Calculated properties

Calculations on the aqueous cleavage of the B-N bond of B(NH2)(OH)-NHB(NH2)2 (a cluster model of boron nitride) by HF with H3O⁺ (3 further explicit waters, etchant at 1 mol/L, its parts already together, associative path) with r²SCAN-D4/SMD//B3LYP-D4 (remark: this method missed its lab check; probably overstates the barrier, as another protonated group would leave first; rough, as its top isn't a saddle) yield a Gibbs free energy of activation ΔG‡ at 25 °C for the greatest climb from the reactants or any previously reached minimum of 57.6 kJ mol⁻¹ and a log₁₀(k_TST/s⁻¹) per bond (25 °C, [preassociated etchant] = 1 M) of 2.7. Calculations on interstitial chromium (Cr(i)) in zinc-blende GaAs in F-43m (defect charge +1, spin moment 5 μB, concentration 1·10²⁰ cm⁻³, neglecting scattering by free electrons and holes) with HSE06 (partly with r²SCAN force constants) + T-matrix and Boltzmann transport (remark: the same calculation in r2SCAN missed its lab check on dopants that give free carriers; the defect's scattering is probably a little low; leaves out scattering by the defect's spin or reorientation) yield a lattice thermal conductivity κL at room temperature with the defect modeled as a massless force-constant perturbation of 33.9 W m-1 K-1. With r2SCAN meta-GGA, we obtain for the fluorine-hydrogen pair (F(O)–H(i)) in HfZrO4 in Pc (O site, 1 Hf + 2 Zr neighbours at a mean 2.11 Å, net moment 1 μB at charge +1 and 0 μB at charge 0, metastable form at charge +1) (remark: one charge is never the lowest (negative U)) a mass-weighted displacement ΔQ between charge states +1 and 0 of 3.41 amu^½ Å and a largest atomic displacement between the +1 and 0 charge states of 0.53 Å. With r²SCAN molecular dynamics, we obtain for the Ga primary knock-on atom (PKA) in cubic GaSb in F-43m (T = 0 K, N = 144 atoms, CN = 4 (Sb), PKA direction [1 1 0.17], 28° off the PKA→Sb bond vector, impact parameter b = 0.5 Å to Ga 4.3 Å ahead) a max. PKA displacement (E_PKA = 6.91 eV) of 2.91 Å, a max. PKA displacement (E_PKA = 8.29 eV) of 3.19 Å, a max. PKA displacement (E_PKA = 9.95 eV) of 3.53 Å, a max. PKA displacement (E_PKA = 10.9 eV) of 4.01 Å and a max. PKA displacement (E_PKA = 11.9 eV) of 5.50 Å. Calculations on Mg on Ta's site in TiTaN2 in I41/amd (an ordered alloy) with optB86b-vdW on r²SCAN geometries (remark: not checked against measurements) yield a dissolution energy of Mg with elemental bulk Mg and Ta as reference states of -0.56 eV. With r2SCAN meta-GGA, we obtain for an O atom (bonded to 2 In and 1 Zn; 1.54 Å from the defect) at interstitial H (charge -1; as a hydroxyl; nearest metals Ga at 2.3 Å, Zn at 2.4 Å, Zn at 2.5 Å, Zn at 2.6 Å and In at 2.6 Å) in melt-quenched amorphous InGaZnO4 (quench rate 3 K/ps) (remark: not checked against measurements; a learned potential made the glass; it may ionize in a larger cell; metals trap two of the electrons, and in HSE06 such forms are almost never as stable as charge +1; without the cell's charged background, about 0.2 eV higher per unit of positive charge; with the core hole its sign may differ) an initial-state O 1s core-level binding energy shift relative to the O average in the defect-free film of -0.37 eV and an initial-state O 1s core-level binding energy shift relative to the same atom in the defect-free structure of 0.03 eV. With r²SCAN+rVV10, we obtain for one O atom on free-standing graphene with a divacancy whose 4 rim atoms each carry one H (remark: r2SCAN+rVV10 missed the one such barrier measured) an energy at the translocation transition state referenced to the gas-phase atom of -1.50 eV, a relative energy at the transition state for passing through the sheet (reference ½ O2) of 1.31 eV and an energy at the highest point of the path through the sheet, relative to an adatom on the pristine sheet of 0.30 eV. Calculations on an O atom (bonded to 3 In; 3.74 Å from the defect) at interstitial H (charge +1; as a hydroxyl; nearest metals Zn at 2.4 Å, In at 2.6 Å, In at 2.7 Å, In at 2.7 Å and Zn at 3.0 Å) in amorphous indium zinc oxide with an atomic In:Zn ratio of 2:1 with LAK on r²SCAN geometries (remark: such values missed their lab check; a learned potential made the glass; includes a lasting rearrangement of the glass) yield a ¹⁷O C_Q of 4.51 MHz. With r²SCAN on HSE06 geometries, we obtain for O on C's site next to Sc on Si's site in 4H-SiC in P63mc (4H polytype, charge 0, spin 1/2, on the hexagonal site of C and the quasi-cubic site of Si, about C1 symmetry, nucleus: Si with 3 C at 1.86 to 1.87 Å, with the most spin) (remark: the isotropic part lacks core polarization) an isotropic ²⁹Si hyperfine parameter A_iso of -388 MHz and an anisotropic ²⁹Si hyperfine constant b (A∥ = a + 2b) of -59.9 MHz. Calculations on zinc-blende-type Al0.75Sc0.25N alloyed with Zn and Hf at cation fractions of 8.33% and 8.33%, respectively (stress-free, Al28Sc12Hf4Zn4N48 SQS supercell, one configuration) with DFT-LDA (remark: not checked against measurements) yield an a-axis lattice constant of 4.516 Å. With binary-encounter-Bethe (BEB) theory on G0W0 levels//ωB97X-D3(BJ), we obtain for gaseous MoO2(NMe2) (name: (dimethylamido)dioxomolybdenum) (remark: not checked against measurements) a total electron-impact ionization cross section at 70 eV of 16.0 Å², a total electron-impact ionization cross section at 100 eV of 15.9 Å², a total electron-impact ionization cross section at 200 eV of 13.1 Å², a total electron-impact ionization cross section at 500 eV of 7.92 Å² and a total electron-impact ionization cross section at 1000 eV of 4.86 Å². With DD-PBE0 on HSE06 geometries, we obtain for the manganese-zinc pair (Mn(Ga)–Zn(Ga)) in alpha-GaN (charge 0, spin 3/2, about Cs symmetry, nucleus: N with 1 Mn at 1.81 Å, 2 Ga at 1.97 Å and 1 Zn at 2.13 Å, 1.81 Å from the atom with the most spin) an a_iso(¹⁴N) of -3.60 MHz, a dipolar hyperfine coupling T of ¹⁴N (A∥ = A_iso + 2T) of -1.95 MHz, a ¹⁴N quadrupole coupling constant e²qQ/h of 1.30 MHz and a N↑ − N↓ in the atom's Voronoi cell of -0.088 electrons. Calculations on an H atom (neighbours Ga at 1.64 Å (which has 3 O), In at 2.20 Å (5 O); nearest O at 2.59 and 2.75 Å) at an O vacancy holding one H (charge 0; as H on metal; the missing O was bonded to 1 In and 2 Ga; nearest metals Ga at 1.7 Å, Ga at 1.9 Å, In at 2.4 Å, Ga at 3.4 Å and Zn at 3.5 Å) in amorphous multicomponent oxide with In, Ga and Zn cations in a mole ratio of 1:4:1 with r2SCAN meta-GGA (remark: not checked against measurements; a learned potential made the glass; it may ionize in a larger cell; this form is never the stable one in HSE06) yield an A_iso(¹H) of 109 MHz, a smallest-magnitude principal value of the ¹H hyperfine tensor of 103 MHz, an intermediate-magnitude principal value of the ¹H hyperfine tensor of 105 MHz and a principal ¹H hyperfine coupling constant of greatest magnitude of 119 MHz. Calculations on the reaction Hf(N(CH3)2)3Cp(g) + 2 SiH4(g) → HfSi2(s) + 4 C2H4(g) + 3 HCN(g) + 6 H2(g) with r²SCAN+rVV10//rev-vdW-DF2 (remark: this method missed its lab check, putting depositions too far uphill) yield an E_elec(products) − E_elec(reactants) of 8.72 eV, a ΔG at 200 °C with each gas at 1 bar of 1.03 eV, a ΔG at 300 °C with each gas at 1 bar of -0.36 eV and a ΔG at 400 °C with each gas at 1 bar of -1.76 eV. With transition-state theory with Eckart tunneling on r²SCAN-D4//ωB97X-D3(BJ), we obtain for the reaction of Nb(CH3O)5 with HCl to form Nb(CH3O)4Cl and CH3OH in the gas phase (remark: the same calculation in ωB97M-V missed its lab check on rates; overstated, as the saddle lies below the reactants) a log₁₀ of the second-order rate constant (cm³ molecule⁻¹ s⁻¹) in the infinite-pressure limit at 100 °C of -10.0, a log₁₀ of the second-order rate constant (cm³ molecule⁻¹ s⁻¹) in the infinite-pressure limit at 200 °C of -10.7, a log₁₀ of the second-order rate constant (cm³ molecule⁻¹ s⁻¹) in the infinite-pressure limit at 300 °C of -11.2 and a log₁₀ of the second-order rate constant (cm³ molecule⁻¹ s⁻¹) in the infinite-pressure limit at 400 °C of -11.6. Calculations on hexagonal TaSi2 in P6222 (C40 structure, uniaxial tension along [2-1-10], all other stress components relaxed) with r2SCAN meta-GGA yield a transverse strain along [0001] at 1% tensile strain of -0.2 %, a transverse strain along [0001] at 2.5% tensile strain of -0.4 %, a transverse strain along [0001] at 5% tensile strain of -0.8 %, a transverse strain along [0001] at 7.5% tensile strain of -1.1 %, a transverse strain along [0001] at 10% tensile strain of -1.5 % and a transverse strain along [0001] at 12.5% tensile strain of -1.9 %.